Simulation summary

Crystal & Space group & Theory & net magnetic moment μ [μ_B/atom] & measured \\
\hline
orthorhombic Eu3ScBi5 & Cmcm, #63 & PBE+U & 0.8 & - \\
tetragonal FeCo2PdNi4 & P-4m2, #115 & RPBE & 1.1 & - \\
tetragonal Ni4Nb4Ge7 & I4/mmm, #139 & PBE & 0.0 & - \\
spinel CoCr2O4 & Fd-3m & LDA & 0.4 & saturation moment per atom 0.0257 μB (spinel, 0 K) \\